Simulation summary

hexagonal LiBaP (P-6m2), (11-20) surface, 13.1 Å thin film / r²SCAN / average nearest-neighbour interatomic distance: 2.688 angstrom / film thickness (nucleus to nucleus): 11.26 angstrom / minimum interatomic distance: 2.352 angstrom
CuGe (P63/mmc), neutral Cu-on-Ge antisite, 32-atom cell / r²SCAN / density of states within about 0.4 eV of the Fermi energy: 0.311 states/eV per atom
Ru3PtCu2Al2 (Fmmm) / MACE-MPA-0 (machine-learned potential) (remark: doubtful: the cell and its end members may not have kept one structure) / mixing energy relative to Pt2CuAl and Ru2CuAl in the P4/mmm structure: -6.829 meV atom⁻¹
tetragonal tribarium silicate (Ba3SiO5) (I4/mcm), germanium-for-silicon substitution (GeSi), 1 of 8 replaced / r²SCAN / lattice parameter a: 7.302 angstrom / unit cell dimension c: 11.32 angstrom / mean distance between the dopant and its 4 nearest neighbours: 1.756 angstrom / change in average atomic volume: 0.490 %